Computed values

compound & symmetry & system & functional & substitution energy [eV] \\
\hline
alpha-As$_{2}$Se$_{3}$ & - & gallium substitutional on arsenic (site 1 of 2), 1 of 16 replaced & PET-OMat-S+D3(BJ) (machine-learned potential) & -0.36 \\
AuIrTi & C2/m, monoclinic & nickel substitutional on iridium, 1 of 12 replaced & PET-OMat-S (machine-learned potential) & 0.24 \\